DFT results

Q: What does HSE06 give for tetragonal CdInAlO4 [P4122]?
A: The calculated energy band gap is 3.22 eV.

Q: What does HSE06 give for orthorhombic Lu2O2Te [Pnma]?
A: The calculated energy band gap is 2.41 eV.

Task: estimate the HSE06 result for rhombohedral Mg3Zn11O14 [R3].
Answer: calculated Eg (direct) 3.51 eV

Q: What does r2SCAN give for a (010)-oriented surface of orthorhombic Tb3Co2Ge3 [Cmcm]?
A: The γ_surf is 0.97 J/m².